Computed values

We ran DFT-HSE06 on Na2CoSnO4 (space group P2/m) and found that its calculated widest gap near the Fermi level is 2.908 eV, its calculated gap between filled and empty levels is 2.908 eV and its largest spin moment on one atom is 2.709 μB.
When the (10-10) surface of TiPdIn (space group P6_3/mmc) (12.0 Å thick layer) is calculated with DFT-r2SCAN, the surface energy is 1.72 J/m2.
We ran r2SCAN+D3(BJ)-ATM on CdHg5Te6 (space group P1) and found that its calculated gap between filled and empty levels is 0.000 eV.
When arsenic-site silicon (Si(As)) in La2Pd2PAsO2 (space group P4mm) (substituted fraction x = 1/4) is calculated with PET-OMat-S (machine-learned potential), the substitution energy is 0.06 eV.
When Pt3CuAl2 (space group P4/mmm) is calculated with DFT-r2SCAN, the density of states within about 0.4 eV of the Fermi level is 0.301 states/eV per atom.
When zinc-site aluminum (Al(Zn)) in ZnInSn (space group F-43m) (substituted fraction x = 1/8) is calculated with HISS, the density of states within about 0.4 eV of the Fermi level is 0.386 states/eV per atom.
We ran DFT-PBEsol on a neutral Ni vacancy in Ni6BSn2 (space group Fm-3m) (36-atom cell) and found that its density of states within about 0.4 eV of the Fermi level is 0.582 states/eV per atom.
When BaLa3TeS3 (space group Imma) is calculated with SevenNet-l3i5 (machine-learned potential), the transverse speed of sound in a polycrystal is 2.171 km/s and the elastic Debye temperature is 234.6 K.
We ran DFT-r2SCAN on titanium-site cobalt (Co(Ti)) (12-fold site) in Ti5Te4 (space group I4/m) (10% Co-doped) (remark: doubtful: the cells may differ in a second way, such as a distortion that only some of them made, so their differences needn't come from the stated change) and found that its spin polarisation near the Fermi level is -1.93 %, its net spin moment of the cell is 1.866 μB and its largest spin moment on one atom is 1.804 μB.
We ran SOGGA on the (100) surface of Y4Al2O (space group I4/mmm) (9.1 Å thick layer) and found that its work function is 2.94 eV.
We ran DFT-PBEsol on Ru4CoIr7 (space group C2) and found that its energy of formation is -0.01 eV/atom.
We ran r2SCAN+rVV10 on the (100) surface of Ti5In2Bi (space group I4/mmm) (4.2 Å thick layer) and found that its density of states within about 0.2 eV of the Fermi level is 1.010 states/eV per atom.